DFT results

Calculations on WRuIr2Pt [C2/m] with r2SCAN yield an energy relative to competing phases of 19 meV atom⁻¹ and a DOS at the Fermi level of 0.61 per eV per atom.
With r²SCAN+rVV10, we obtain for BiRuF7 [P2_1] a density ρ of 5.63 g/cm3, an energy relative to competing phases of -3 meV atom⁻¹ and a crystal binding energy relative to isolated atoms of 3.99 eV atom⁻¹.